9 µm of 2H-BN, doped to 2e15 cm⁻³
functional: PBE electron-phonon scattering with PBE bands corrected to HSE06, in an energy-diffusion equation
electron drift velocity at the onset of breakdown: 1.47 10⁷ cm/s

cubic (3C) GaN layer with a thickness of 40 µm and a doping density of 2 × 10¹⁵ cm⁻³
functional: PBE electron-phonon scattering with PBE bands corrected to HSE06, in an energy-diffusion equation
electron drift velocity at the onset of breakdown: 1.19 10⁷ cm/s

10 µm zinc-blende AlGaN2 layer doped at 1×10¹⁶ cm⁻³
functional: PBE electron-phonon scattering with PBE bands corrected to HSE06, in an energy-diffusion equation
electron drift velocity at the onset of breakdown: 0.929 10⁷ cm/s

12 µm of 3C-BP, doped to 2e15 cm⁻³
functional: PBE electron-phonon scattering with PBE bands corrected to HSE06, in an energy-diffusion equation
electron drift velocity at the onset of breakdown: 1.34 10⁷ cm/s

1.4 µm, 1×10¹⁵ cm⁻³ doped Al4AsSb3 layer
functional: PBE phonon scattering with HSE06-matched bands in an energy-diffusion equation
electron drift velocity at the onset of breakdown: 0.525 10⁷ cm/s

1.8 µm of GaP, doped to 1e16 cm⁻³
functional: PBE phonon scattering with HSE06-matched bands in an energy-diffusion equation
electron drift velocity at the onset of breakdown: 0.694 10⁷ cm/s

1.7 µm, 1×10¹⁵ cm⁻³ doped Ga2AsP layer
functional: PBE phonon scattering with HSE06-matched bands in an energy-diffusion equation
electron drift velocity at the onset of breakdown: 0.611 10⁷ cm/s

cubic (3C) BN layer with a thickness of 20 µm and a doping density of 2 × 10¹⁵ cm⁻³
functional: PBE electron-phonon scattering with PBE bands corrected to HSE06, in an energy-diffusion equation
electron drift velocity at the onset of breakdown: 1.64 10⁷ cm/s

14 um 3C-C with 2E15/cm3 doping
functional: PBE electron-phonon scattering with PBE bands corrected to HSE06, in an energy-diffusion equation
electron drift velocity at the onset of breakdown: 1.79 10⁷ cm/s

4 µm of 4H-Al3GaN4, doped to 2e15 cm⁻³
functional: PBE electron-phonon scattering with PBE bands corrected to HSE06, in an energy-diffusion equation
electron drift velocity at the onset of breakdown: 0.666 10⁷ cm/s